CHCCC on the Al/Ru-terminated (110) surface of RuAl
functional: rev-vdW-DF2
remark: this method missed its lab check
formation energy ΔE_f with respect to gaseous CH₄ and H₂: 5.51 eV

near-interfacial H_i defect in an a-Y₂O₃/a-SiO₂ stack, on the amorphous Y₂O₃ side of interface 2 at 5.6 Å, 1 O + 1 Y neighbours in the +1 state and 4 Y in the -2 state
functional: DFT-HSE06
remark: one site in one model; its depth differs with its charge; this method missed its lab check; includes rebonding
ΔQ (+1/-1): 9.3 amu^½ Å

bare Ir(111), loss peak (mostly the antisymmetric deformation of CH3 bonded to Si) in the infrared difference spectrum (after less before, reacting groups only, field normal to the surface, 20 cm-1 line width) of the step Cl* + SiMe3* → SiMe3Cl (earlier: SiMe3Cl dissociates at its bond to Cl), 1.0 nm² cell
functional: r2SCAN+rVV10
remark: not checked against measurements; the product may have lower forms
I_IR lost per cell (one line of equal height): 2.5 km/mol

HfO₂ (amorphous, 6.7 surface OH per nm²), C atom (bonded to 3 H and C; one of 2 alike) of intact adsorbed SiH3(NEt2), adsorbate coverage of 0.84 per nm²
functional: r2SCAN on r2SCAN+rVV10 geometries
remark: one small patch, and a learned potential made the glass
Q_Bader of C (ground state): 0.09 e
Bader charge on core-ionised C, counting the hole's positive charge: -1.13 e
Bader electrons gained by the adsorbate upon core-hole creation (overestimates the charge transfer): 0.10
spread of initial-state C 1s binding-energy shifts over like sites (maximum minus minimum): 0.18 eV

non-crystalline In₂O₃, O atom (bonded to 4 In; 3.55 Å from the defect) at an O vacancy holding two H (charge +2; as one H on metal and a hydroxyl; the missing O was bonded to 4 In; nearest metals In at 2.0 Å, In at 2.3 Å, In at 2.4 Å, In at 2.9 Å and In at 4.0 Å)
functional: LAK on r2SCAN geometries
remark: such values missed their lab check; a learned potential made the glass
¹⁷O QCC (C_Q): -2.45 MHz

one-layer MoS₂, etch step O3(g) → O (on 1 S) + O2 (near the surface, with no covalent bond to it) (O3 breaking its O-O bond), 1.40 nm² surface cell
functional: r2SCAN+rVV10
remark: not checked against measurements; a spin crossing wasn't calculated; its electronic state is in doubt
E_a,rev: 2.81 eV

hafnon (hafnium orthosilicate), nearest-neighbor Al_{Si}–Si_{Hf} pair, charge -2, spin 1/2, about C1 symmetry, nucleus: Al with 4 O at 1.72 to 1.75 Å, part of the defect, 3.34 Å from the atom with the most spin
functional: r2SCAN on HSE06 geometries
remark: the isotropic part lacks core polarization
isotropic hyperfine parameter a for ²⁷Al: 1.23 MHz
b(²⁷Al) = (A_∥ − A_iso)/2: 0.62 MHz

wurtzite AlN with Sc on an Al site paired with a vacant N site at the 180° domain wall on (213̄0), IDB* inversion domain boundary, kinks every 2½ unit cells, wall step by motion of these kinks, defect charge +1, positions (0.333, 0.667, 0) and (-0.333, 0.333, 0) in units of the nonpolar parent's lattice vectors, 1 defect per 123 Å² of wall
functional: PBEsol on r2SCAN+rVV10 geometries
remark: not checked against measurements; uncorrected for its images' field, which can attract the wall
ΔE_barrier for the DW to pass the defect, overall, easier direction: 1.748 eV
overall activation energy for the domain wall to cross the defect, harder direction: 1.786 eV

the reaction Hf(CH3NCH2)* → Hf* + CH3NCH2* on Si-terminated HfSi(210) (axes b < c < a)
functional: RPBE//rev-vdW-DF2
remark: the saddle has no imaginary mode on a rigid slab
E_a from the adsorbed reactant: 1.75 eV

gas-phase dissociative electron attachment e⁻ + AsMe2(OSiMe3) → AsMe(OSiMe3)⁻ + CH3
functional: ωB97M-V//ωB97X-D3(BJ)
remark: not checked against measurements
thermochemical threshold E_th(0 K): 1.82 eV

surface reaction RhCl(CO)₂_ads → Rh(CO)₂_ads + Cl_ads on Rh(111) with 5.0 × 10¹⁴ cm⁻² of preadsorbed C₂H₅, surface cell area 1.01 nm²
functional: rev-vdW-DF2
remark: this method missed its lab check on clean surfaces' barriers; the layer rearranges into a higher form than its reference, and a lower one may exist
E_a from the adsorbed reactant: 0.14 eV

rhombohedral lanthanum aluminum oxide, nearest-neighbor N_{O}–N_{O} pair, charge state 0
functional: DFT-r2SCAN
remark: such values missed their lab check, which had only other elements
initial-state Al 2p core-level shift ΔE_B with respect to the perfect crystal for the atom at 1.7 Å from the defect centre: -0.66 eV
initial-state ΔE_B(La 3d), defective minus perfect crystal, for a single atom 2.3 Å from the defect centre (lower signed value of 2 site types there): -0.98 eV
initial-state La 3d core-level shift (CLS, binding-energy scale) from pristine bulk for one atom in the shell 2.3 Å from the defect center, higher in value of the shell's 2 site classes: -0.68 eV
initial-state Al 2p core-level shift ΔE_B with respect to the perfect crystal for the atom at 2.8 Å from the defect centre: 0.15 eV
initial-state Al 2p core-level shift ΔE_B with respect to the perfect crystal for the atom at 3.1 Å from the defect centre: 0.30 eV
initial-state La 3d core-level shift ΔE_B with respect to the perfect crystal for the atom at 3.4 Å from the defect centre: 0.07 eV